[r²SCAN] BaPt2In9 (P6/mmm): ⟨V_Bader⟩(Ba) = 32.4 Å3, ⟨V_Bader⟩(Pt) = 24.0 Å3, ⟨V_Bader⟩(In) = 25.4 Å3
[r²SCAN] Cu4AgAu (F-43m): ⟨V_Bader⟩(Cu) = 11.5 Å3, ⟨V_Bader⟩(Ag) = 15.9 Å3, ⟨V_Bader⟩(Au) = 19.2 Å3
[r²SCAN] Sc11Ge10 (I4/mmm): ⟨V_Bader⟩(Sc) = 11.9 Å3, ⟨V_Bader⟩(Ge) = 27.3 Å3
[r²SCAN] Y5Fe2Bi (I4/mcm): ⟨V_Bader⟩(Y) = 20.6 Å3, ⟨V_Bader⟩(Fe) = 30.8 Å3, ⟨V_Bader⟩(Bi) = 47.3 Å3